First-principles data

Q: What does r²SCAN give for an O atom (of a hydroxyl; neighbours Ga at 1.91 Å (which has 4 O), In at 2.24 Å (6 O); H at 0.969 Å; 0.97 Å from the defect) at interstitial H (charge -1; as a hydroxyl; nearest metals Ga at 2.4 Å, In at 2.6 Å, In at 2.7 Å, In at 2.8 Å and In at 3.2 Å) in In-Ga-Zn oxide (amorphous, 4:1:1 metal atomic ratio) (remark: not checked against measurements; a learned potential made the glass; metals trap two of the electrons, and in HSE06 such forms are almost never as stable as charge +1; includes a lasting rearrangement of the glass; without the cell's charged background, about 0.2 eV higher per unit of positive charge; with the core hole its sign may differ)?
A: The initial-state O 1s core-level binding energy shift relative to the O average in the defect-free film is 0.96 eV and the O 1s binding energy shift without final-state effects, relative to the same atom in the absence of the defect is 0.91 eV.

Task: estimate the r²SCAN result for an O atom (bonded to 4 In; 3.24 Å from the defect) at an O vacancy (charge 0; the missing O was bonded to 1 In, 1 Ga and 1 Zn; nearest metals Ga at 1.5 Å, Zn at 1.7 Å, In at 2.4 Å, Zn at 3.2 Å and In at 3.7 Å) in In-Ga-Zn oxide (amorphous, 5:1:6 metal atomic ratio) (remark: not checked against measurements; a learned potential made the glass; with the core hole its sign may differ).
Answer: initial-state O 1s core-level binding energy shift relative to the O average in the defect-free film -0.14 eV and O 1s binding energy shift without final-state effects, relative to the same atom in the absence of the defect 0.03 eV

Q: What does r²SCAN give for an O atom (bonded to 4 Zn; 3.52 Å from the defect) at an O vacancy holding one H (charge -1; as H on metal; the missing O was bonded to 4 Zn; nearest metals Zn at 1.1 Å, Zn at 1.6 Å, Zn at 2.2 Å, Zn at 3.2 Å and Zn at 3.3 Å) in amorphous In-Ga-Zn oxide (In:Ga:Zn = 1:1:4) (remark: not checked against measurements; a learned potential made the glass; metals trap two of the electrons, and in HSE06 such forms are almost never as stable as charge +1; includes a lasting rearrangement of the glass; without the cell's charged background, about 0.2 eV higher per unit of positive charge; with the core hole its sign may differ)?
A: The initial-state O 1s core-level binding energy shift relative to the O average in the defect-free film is -0.22 eV and the O 1s binding energy shift without final-state effects, relative to the same atom in the absence of the defect is -0.14 eV.

Q: What does r²SCAN give for an O atom (bonded to 1 Ga and 3 Zn; 3.63 Å from the defect) at interstitial H (charge -1; as a hydroxyl; nearest metals Ga at 2.3 Å, Zn at 2.5 Å, Zn at 2.8 Å, Zn at 2.9 Å and Zn at 3.0 Å) in amorphous GaZnO_x (Ga/Zn = 1/1) (remark: not checked against measurements; a learned potential made the glass; metals trap two of the electrons, and in HSE06 such forms are almost never as stable as charge +1; includes a lasting rearrangement of the glass; without the cell's charged background, about 0.2 eV higher per unit of positive charge; with the core hole its sign may differ)?
A: The initial-state O 1s core-level binding energy shift relative to the O average in the defect-free film is 0.15 eV and the O 1s binding energy shift without final-state effects, relative to the same atom in the absence of the defect is -0.13 eV.

Task: estimate the r²SCAN result for an O atom (bonded to 1 In and 2 Ga; to 1 In and 3 Ga without the defect; 2.52 Å from the defect) at an O vacancy (charge +2; the missing O was bonded to 2 In and 1 Ga; nearest metals Ga at 2.4 Å, In at 2.5 Å, In at 2.5 Å, Ga at 3.0 Å and Zn at 3.1 Å) in amorphous InGaZnO4 (remark: not checked against measurements; a learned potential made the glass; without the cell's charged background, about 0.2 eV higher per unit of positive charge; with the core hole its sign may differ).
Answer: initial-state O 1s core-level binding energy shift relative to the O average in the defect-free film 0.79 eV and O 1s binding energy shift without final-state effects, relative to the same atom in the absence of the defect 0.34 eV

Task: estimate the r²SCAN result for an O atom (bonded to 2 In and 2 Ga; 3.91 Å from the defect) at an O vacancy holding one H (charge -1; as H on metal; the missing O was bonded to 1 In, 1 Ga and 1 Zn; nearest metals Zn at 1.5 Å, Ga at 1.6 Å, In at 2.4 Å, Ga at 3.1 Å and Zn at 3.3 Å) in In-Ga-Zn oxide (amorphous, 1:3:2 metal atomic ratio) (remark: not checked against measurements; a learned potential made the glass; the structure isn't a minimum in HSE06; metals trap two of the electrons, and in HSE06 such forms are almost never as stable as charge +1; without the cell's charged background, about 0.2 eV higher per unit of positive charge; with the core hole its sign may differ).
Answer: initial-state O 1s core-level binding energy shift relative to the O average in the defect-free film 0.38 eV and O 1s binding energy shift without final-state effects, relative to the same atom in the absence of the defect -0.04 eV

Task: estimate the r²SCAN result for an O atom (bonded to 4 Zn; 3.28 Å from the defect) at an O vacancy holding one H (charge +1; as H on metal; the missing O was bonded to 4 Zn; nearest metals Zn at 1.9 Å, Zn at 2.0 Å, Zn at 2.0 Å, Zn at 2.8 Å and Zn at 3.1 Å) in amorphous InZnO_x (In/Zn = 1/5) (remark: not checked against measurements; a learned potential made the glass; without the cell's charged background, about 0.2 eV higher per unit of positive charge; with the core hole its sign may differ).
Answer: initial-state O 1s core-level binding energy shift relative to the O average in the defect-free film 0.42 eV and O 1s binding energy shift without final-state effects, relative to the same atom in the absence of the defect 0.09 eV

Q: What does r²SCAN give for an O atom (bonded to 2 Ga and 1 Zn; 3.52 Å from the defect) at interstitial H (charge -1; as H on metal; nearest metals Ga at 1.6 Å, Ga at 1.7 Å, Ga at 2.9 Å, Ga at 3.1 Å and Ga at 3.2 Å) in In-Ga-Zn oxide (amorphous, 1:4:1 metal atomic ratio) (remark: not checked against measurements; a learned potential made the glass; usually not the lowest form at this charge; without the cell's charged background, about 0.2 eV higher per unit of positive charge; with the core hole its sign may differ)?
A: The initial-state O 1s core-level binding energy shift relative to the O average in the defect-free film is -0.28 eV and the O 1s binding energy shift without final-state effects, relative to the same atom in the absence of the defect is -1.03 eV.

Q: What does r²SCAN give for an O atom (bonded to 3 In and 1 Ga; to 2 In and 1 Ga without the defect; 2.70 Å from the defect) at an O vacancy (charge 0; the missing O was bonded to 3 In and 1 Ga; nearest metals In at 1.5 Å, In at 1.9 Å, Ga at 2.4 Å, In at 2.8 Å and Zn at 3.2 Å) in In-Ga-Zn oxide (amorphous, 2:1:1 metal atomic ratio) (remark: not checked against measurements; a learned potential made the glass; includes a lasting rearrangement of the glass; with the core hole its sign may differ)?
A: The initial-state O 1s core-level binding energy shift relative to the O average in the defect-free film is 0.00 eV and the O 1s binding energy shift without final-state effects, relative to the same atom in the absence of the defect is 0.30 eV.

Q: What does r²SCAN give for an O atom (of a hydroxyl; neighbours Ga at 1.88 Å (which has 4 O), In at 2.36 Å (5 O); H at 0.993 Å; 0.99 Å from the defect) at an O vacancy holding two H (charge +2; as one H on metal and a hydroxyl; the missing O was bonded to 3 In and 1 Ga; nearest metals Ga at 1.7 Å, In at 2.3 Å, In at 2.6 Å, In at 2.9 Å and In at 3.3 Å) in In-Ga-Zn oxide (amorphous, 3:1:1 metal atomic ratio) (remark: not checked against measurements; a learned potential made the glass; without the cell's charged background, about 0.2 eV higher per unit of positive charge; with the core hole its sign may differ)?
A: The initial-state O 1s core-level binding energy shift relative to the O average in the defect-free film is 0.76 eV and the O 1s binding energy shift without final-state effects, relative to the same atom in the absence of the defect is 0.84 eV.

Task: estimate the r²SCAN result for interstitial H (charge -1) in In-Ga-Zn oxide (amorphous, 2:1:2 metal atomic ratio) (remark: not checked against measurements; a learned potential made the glass; without the cell's charged background, about 0.2 eV higher per unit of positive charge; with the core hole its sign may differ; some sites aren't minima in HSE06; some sites include a lasting rearrangement of the glass; most sites probably have a lower form).
Answer: initial-state O 1s core-level shift (CLS) in binding energy versus the same atoms in the pristine host, averaged first over O within a 4 Å radius of the defect and then over 16 defect sites -0.09 eV, initial-state O 1s core-level shift (CLS) in binding energy, averaged over O within a 4 Å radius of the defect versus the same atoms in the pristine host, lowest among 16 defect sites -0.21 eV and initial-state O 1s binding energy shift (averaged over O atoms within 4 Å of the defect, relative to the same atoms in the defect-free structure, maximum of 16 sites) 0.06 eV

Task: estimate the r²SCAN result for an O atom (bonded to 1 In and 2 Ga; 3.22 Å from the defect) at an O vacancy (charge +2; the missing O was bonded to 4 Ga; nearest metals Ga at 2.1 Å, Ga at 2.1 Å, Ga at 2.1 Å, Ga at 2.2 Å and Ga at 3.3 Å) in amorphous InGaO_x (In/Ga = 1/2) (remark: not checked against measurements; a learned potential made the glass; without the cell's charged background, about 0.2 eV higher per unit of positive charge; with the core hole its sign may differ).
Answer: initial-state O 1s core-level binding energy shift relative to the O average in the defect-free film 0.94 eV and O 1s binding energy shift without final-state effects, relative to the same atom in the absence of the defect 0.33 eV

Task: estimate the r²SCAN result for an O atom (bonded to 2 In and 2 Zn; 3.50 Å from the defect) at interstitial H (charge -1; as a hydroxyl; nearest metals Zn at 2.3 Å, Ga at 2.5 Å, Zn at 2.6 Å, In at 2.8 Å and Zn at 2.9 Å) in In-Ga-Zn oxide (amorphous, 4:2:3 metal atomic ratio) (remark: not checked against measurements; a learned potential made the glass; it may ionize in a larger cell; metals trap two of the electrons, and in HSE06 such forms are almost never as stable as charge +1; includes a lasting rearrangement of the glass; without the cell's charged background, about 0.2 eV higher per unit of positive charge; with the core hole its sign may differ).
Answer: initial-state O 1s core-level binding energy shift relative to the O average in the defect-free film -0.12 eV and O 1s binding energy shift without final-state effects, relative to the same atom in the absence of the defect -0.43 eV

Q: What does r²SCAN give for an O atom (bonded to 1 In, 1 Ga and 2 Zn; 2.43 Å from the defect) at an O vacancy holding one H (charge -1; as H on metal; the missing O was bonded to 1 In and 2 Ga; nearest metals Ga at 1.8 Å, Ga at 1.8 Å, In at 2.1 Å, Ga at 3.6 Å and Ga at 3.6 Å) in In-Ga-Zn oxide (amorphous, 2:3:1 metal atomic ratio) (remark: not checked against measurements; a learned potential made the glass; it may ionize in a larger cell; metals trap two of the electrons, and in HSE06 such forms are almost never as stable as charge +1; without the cell's charged background, about 0.2 eV higher per unit of positive charge; with the core hole its sign may differ)?
A: The initial-state O 1s core-level binding energy shift relative to the O average in the defect-free film is 0.35 eV and the O 1s binding energy shift without final-state effects, relative to the same atom in the absence of the defect is 0.15 eV.

Q: What does r²SCAN give for an O atom (bonded to 4 Zn; 3.80 Å from the defect) at an O vacancy holding one H (charge -1; as H on metal; the missing O was bonded to 1 In and 3 Zn; nearest metals Zn at 1.9 Å, Zn at 2.0 Å, Zn at 2.1 Å, In at 2.1 Å and Zn at 3.0 Å) in amorphous InZnO_x (In/Zn = 1/3) (remark: not checked against measurements; a learned potential made the glass; it may ionize in a larger cell; metals trap two of the electrons, and in HSE06 such forms are almost never as stable as charge +1; without the cell's charged background, about 0.2 eV higher per unit of positive charge; with the core hole its sign may differ)?
A: The initial-state O 1s core-level binding energy shift relative to the O average in the defect-free film is -0.43 eV and the O 1s binding energy shift without final-state effects, relative to the same atom in the absence of the defect is -0.36 eV.

Q: What does r²SCAN give for an O atom (neighbours Ga at 1.92 Å (which has 4 O), In at 2.07 Å (5 O), In at 2.24 Å (6 O)) in amorphous InGaO_x (In/Ga = 3/1) (quenched, defect-free, sample ID 3) (remark: not checked against measurements; a learned potential made the glass)?
A: The initial-state O 1s core-level binding energy shift relative to the O average in the defect-free film is 0.48 eV.

Q: What does r²SCAN give for an O atom (bonded to 2 In and 1 Zn; to 1 In and 2 Zn without the defect; 2.71 Å from the defect) at an O vacancy holding two H (charge 0; as two H on metals; the missing O was bonded to 3 In and 1 Zn; nearest metals In at 2.0 Å, In at 2.5 Å, Zn at 2.5 Å, In at 2.7 Å and In at 2.8 Å) in In-Ga-Zn oxide (amorphous, 5:1:3 metal atomic ratio) (remark: not checked against measurements; a learned potential made the glass; includes a lasting rearrangement of the glass; with the core hole its sign may differ)?
A: The initial-state O 1s core-level binding energy shift relative to the O average in the defect-free film is -0.20 eV and the O 1s binding energy shift without final-state effects, relative to the same atom in the absence of the defect is 0.14 eV.

Q: What does r²SCAN give for an O atom (bonded to 3 In; 3.50 Å from the defect) at interstitial H (charge +1; as a hydroxyl; nearest metals In at 2.7 Å, In at 2.7 Å, In at 2.7 Å, In at 2.8 Å and In at 2.9 Å) in amorphous-phase In2O3 (remark: not checked against measurements; a learned potential made the glass; without the cell's charged background, about 0.2 eV higher per unit of positive charge; with the core hole its sign may differ)?
A: The initial-state O 1s core-level binding energy shift relative to the O average in the defect-free film is -0.41 eV and the O 1s binding energy shift without final-state effects, relative to the same atom in the absence of the defect is 0.31 eV.

Task: estimate the PBEsol on HSE06 geometries result for the model's only O atom bonded to three Zn and one In in the amorphous InGaZnO4 in a stack of a-HfO2 on a-InGaZnO4 (remark: atoms' shifts narrowly missed their lab check; one small model of the interface).
Answer: O 1s binding energy shift without final-state screening, with zero at the mean line inside the amorphous InGaZnO4 film 0.15 eV

Q: What does r²SCAN give for an O atom (bonded to 3 In; 1.74 Å from the defect) at interstitial H (charge +1; as a hydroxyl; nearest metals In at 2.6 Å, In at 2.7 Å, In at 2.7 Å, In at 2.8 Å and In at 3.0 Å) in amorphous InZnO_x (In/Zn = 5/1) (remark: not checked against measurements; a learned potential made the glass; without the cell's charged background, about 0.2 eV higher per unit of positive charge; with the core hole its sign may differ)?
A: The initial-state O 1s core-level binding energy shift relative to the O average in the defect-free film is 0.66 eV and the O 1s binding energy shift without final-state effects, relative to the same atom in the absence of the defect is 0.50 eV.

Task: estimate the r²SCAN result for an O atom (bonded to 1 In and 3 Zn; 3.22 Å from the defect) at an O vacancy (charge 0; the missing O was bonded to 1 In and 3 Zn; nearest metals Zn at 1.5 Å, Zn at 1.7 Å, Zn at 1.7 Å, Zn at 2.7 Å and In at 3.0 Å) in amorphous In-Zn oxide (In:Zn = 1:1) (remark: not checked against measurements; a learned potential made the glass; it may ionize in a larger cell; includes a lasting rearrangement of the glass; with the core hole its sign may differ).
Answer: initial-state O 1s core-level binding energy shift relative to the O average in the defect-free film 0.35 eV and O 1s binding energy shift without final-state effects, relative to the same atom in the absence of the defect 0.01 eV

Task: estimate the r²SCAN result for an O atom (neighbours Ga at 1.88 Å (which has 4 O), Ga at 1.94 Å (4 O), In at 2.16 Å (5 O), Zn at 2.29 Å (4 O); 2.33 Å from the defect) at an O vacancy (charge +2; the missing O was bonded to 2 Ga and 1 Zn; nearest metals Zn at 2.2 Å, Ga at 2.3 Å, Ga at 2.3 Å, Ga at 3.0 Å and Ga at 3.2 Å) in In-Ga-Zn oxide (amorphous, 1:2:1 metal atomic ratio) (remark: not checked against measurements; a learned potential made the glass; without the cell's charged background, about 0.2 eV higher per unit of positive charge; with the core hole its sign may differ).
Answer: initial-state O 1s core-level binding energy shift relative to the O average in the defect-free film 1.05 eV and O 1s binding energy shift without final-state effects, relative to the same atom in the absence of the defect 0.88 eV

Q: What does r²SCAN give for an O atom (bonded to 2 In and 1 Ga; 3.80 Å from the defect) at an O vacancy holding two H (charge +2; as one H on metal and a hydroxyl; the missing O was bonded to 4 In; nearest metals In at 2.1 Å, In at 2.2 Å, In at 2.3 Å, In at 2.3 Å and In at 3.4 Å) in amorphous In-Ga-Zn oxide (In:Ga:Zn = 10:1:1) (remark: not checked against measurements; a learned potential made the glass; without the cell's charged background, about 0.2 eV higher per unit of positive charge; with the core hole its sign may differ)?
A: The initial-state O 1s core-level binding energy shift relative to the O average in the defect-free film is -0.31 eV and the O 1s binding energy shift without final-state effects, relative to the same atom in the absence of the defect is 0.18 eV.

Q: What does r²SCAN give for an O atom (bonded to 4 Zn; 3.91 Å from the defect) at interstitial H (charge -1; as H on metal; nearest metals Ga at 1.5 Å, Zn at 2.2 Å, Zn at 2.3 Å, Zn at 2.9 Å and Zn at 3.4 Å) in amorphous GaZnO_x (Ga/Zn = 1/2) (remark: not checked against measurements; a learned potential made the glass; usually not the lowest form at this charge; without the cell's charged background, about 0.2 eV higher per unit of positive charge; with the core hole its sign may differ)?
A: The initial-state O 1s core-level binding energy shift relative to the O average in the defect-free film is -0.38 eV and the O 1s binding energy shift without final-state effects, relative to the same atom in the absence of the defect is 0.02 eV.